Calculated properties

Q: What does r2SCAN+U+rVV10 give for CdCl2-type NiCl2 in R-3m?
A: The field gradient Vzz (Ni) is 0.26 ×10²¹ V/m², the field gradient's asymmetry (Ni) is 0.00, the quadrupole coupling size (Ni) is 1.00 MHz, the highest NQR line (Ni) is 0.500 MHz, the field gradient Vzz (Cl) is -3.11 ×10²¹ V/m² and the field gradient's asymmetry (Cl) is 0.00.

Q: What does r2SCAN give for ZnPtCaSr in Amm2?
A: The field gradient Vzz (Sr) is 3.35 ×10²¹ V/m², the field gradient's asymmetry (Sr) is 0.42, the quadrupole coupling size (Sr) is 24.7 MHz, the highest NQR line (Sr) is 4.06 MHz, the field gradient Vzz (Ca) is 1.93 ×10²¹ V/m² and the field gradient's asymmetry (Ca) is 0.82.

Q: What does r2SCAN+rVV10 give for C13H11N3O in P-1?
A: The field gradient Vzz (O) is -12.7 ×10²¹ V/m², the field gradient's asymmetry (O) is 0.75, the quadrupole coupling size (O) is 7.83 MHz and the highest NQR line (O) is 2.16 MHz.

Q: What does r2SCAN give for Rh4CaAs2 in P42/mnm?
A: The field gradient Vzz (Ca) is -2.06 ×10²¹ V/m², the field gradient's asymmetry (Ca) is 0.95, the quadrupole coupling size (Ca) is 2.03 MHz, the highest NQR line (Ca) is 0.393 MHz, the field gradient Vzz (Rh) is -5.67 ×10²¹ V/m² and the field gradient's asymmetry (Rh) is 0.66.

Task: estimate the r2SCAN result for ZnZrMg14 in P-6m2.
Answer: field gradient Vzz (Zr) 2.16 ×10²¹ V/m², field gradient's asymmetry (Zr) 0.00, quadrupole coupling size (Zr) 9.19 MHz, highest NQR line (Zr) 2.76 MHz, field gradient Vzz (Zn) 0.46 ×10²¹ V/m² and field gradient's asymmetry (Zn) 0.00

Q: What does r2SCAN give for Hf3FeAl3Ge2 in P-62m?
A: The field gradient Vzz (Al) is -2.63 ×10²¹ V/m², the field gradient's asymmetry (Al) is 0.01, the quadrupole coupling size (Al) is 9.31 MHz, the highest NQR line (Al) is 2.79 MHz, the field gradient Vzz (Ge) is -4.52 ×10²¹ V/m² and the field gradient's asymmetry (Ge) is 0.00.

Task: estimate the r2SCAN result for NiSc3B7 in Cmcm.
Answer: field gradient Vzz (Ni) 2.89 ×10²¹ V/m², field gradient's asymmetry (Ni) 0.15, quadrupole coupling size (Ni) 11.3 MHz and highest NQR line (Ni) 5.69 MHz

Q: What does r2SCAN give for Ga4Ru2NiSc in R-3m?
A: The field gradient Vzz (Sc) is -0.73 ×10²¹ V/m², the field gradient's asymmetry (Sc) is 0.00, the quadrupole coupling size (Sc) is 3.88 MHz, the highest NQR line (Sc) is 0.831 MHz, the field gradient Vzz (Ni) is 1.53 ×10²¹ V/m² and the field gradient's asymmetry (Ni) is 0.00.